DFT results

* Fe2ZrSi2 (space group I4/mmm): LDA density of states within about 0.2 eV of the Fermi level 0.797 states/eV per atom
* SrLaGaO4 (space group I4mm), (110) plane strained biaxially by -0.75%: PBE+D3 energy relative to the unstrained cell 1.427 meV/atom, mean in-plane stress, positive in tension -2.105 GPa
* Li2LaBiS4 (space group C2/m): PET-MAD-S 1.6+D3(BJ) (machine-learned potential) lowest optical phonon at the zone centre (negative if imaginary) 47.46 cm⁻¹
* CoNi3Si8 (space group Cmmm), +3% strain along [001], no Poisson relaxation: vdW-DF density of states within about 0.4 eV of the Fermi level 0.233 states/eV per atom
* Ni (space group Fm-3m): CHGNet 0.3.0 (machine-learned potential) bulk modulus 216 GPa; vs experiment: bulk modulus = 186 GPa (fcc)
* NbAg (space group P4/mmm), same cell size and shape as NbRu: MACE-MPA-0 (machine-learned potential) elastic constant C11 207.5 GPa, elastic constant C12 252.7 GPa, elastic constant C13 271.5 GPa, elastic constant C33 198.5 GPa, elastic constant C44 152.3 GPa
* InGa2Al2P5 (space group Imm2), (010) in-plane biaxial strain of -3.6%, no out-of-plane cell relaxation: PET-OMat-S (machine-learned potential) energy relative to the unstrained cell 33.98 meV/atom, mean in-plane stress, positive in tension -7.443 GPa
* defect antifluorite Li6CoO4: PBE net magnetic moment 0.27 μB/atom